| Formula | Space group | System | observed | Functional | Theoretical E_g [eV] |
|---|---|---|---|---|---|
| hexagonal MoTe2 | - | -1.5% uniaxial strain along [0001] | unstrained MoTe2 (P63/mmc): band gap 1.0 eV (single crystal, resistivity versus temperature) | DD-r²SCANH | 1.03 |
| CaLaTeSe | R3m, no. 160 | - | - | DFT-HSE06 | 0.00 |
| Cs2PuCl6 | P-3m1, no. 164 | +1.6% biaxial strain in the (11-20) plane | - | PBE0 | 3.84 |
| CaLaAuCu | Amm2, no. 38 | - | - | DFT-HSE06 | 0.00 |